{"compound": "TiGe2O6", "space_group": "P-31m", "method": "SevenNet-l3i5 (machine-learned potential)", "bulk modulus [GPa]": 213}
{"compound": "Cd4Mg2Se3STe2", "space_group": "C2", "method": "GGA-PBEsol", "bulk modulus [GPa]": 47}
{"compound": "BeHgZn3S3Te2", "space_group": "Cm", "method": "GGA-PBEsol", "bulk modulus [GPa]": 63}
{"compound": "Ga3AlN3P", "space_group": "P3m1", "method": "GGA-PBEsol", "bulk modulus [GPa]": 143}